According to r2SCAN+rVV10, the etch step (*NH)SiF(CH3)2 + HF(g) + H2O(g) → *NH2 + H2O(g) + SiF2(CH3)2(g) (HF breaking the last Si-N back bond, with H2O as the proton's relay) on α-cristobalite SiO2(101) with 4.9 single silanols per nm² (1.63 nm² cell) (remark: this method missed its lab check on barriers; a higher saddle may lie on the way) has an activation barrier (from the adsorbed state) of 0.70 eV, a transition-state energy (relative to the separated reactants) of -0.70 eV, a reverse barrier (from the adsorbed products) of 0.85 eV and an overall barrier (largest rise from any state to a later one, desorption included) of 0.96 eV.

At the rev-vdW-DF2//r2SCAN+rVV10 level, the etch step (*Ge)2(*GeBr)GeBr + Cl(g) → (*Ge)2GeBrCl + *GeBr• (Cl• breaking the Ge-Ge dimer bond) on mono-Br-terminated Ge(100)-(2×1) (one Br bonded to each dimer atom) (1.28 nm² cell) (remark: r2SCAN+rVV10 missed its lab check on barriers; a barrierless path may exist; its electronic state is in doubt; semilocal DFT tends to lower or remove radicals' barriers) shows an activation barrier (from the start of the path) of 0.15 eV and an overall barrier (largest rise from any state to a later one) of 0.17 eV.

At the rev-vdW-DF2//r2SCAN+rVV10 level, the reaction N-H* + N-Mg(C5H5)* → (N)2Mg* + CpH (later ligand exchange; following N-H* + MgCp2 → N-Mg(C5H5)* + CpH; the grafted Mg is bonded to one N and two NH2 of the surface) on (0001) face of β-Si3N4 bearing 6.0 NH2 and 6.0 NH per 100 Å² (1.50 nm² cell) (remark: r2SCAN+rVV10 missed its lab check on barriers) shows an activation barrier of 1.39 eV, a reverse barrier (from the adsorbed products) of 0.28 eV and an overall barrier (largest rise from any state to a later one, desorption included) of 1.63 eV.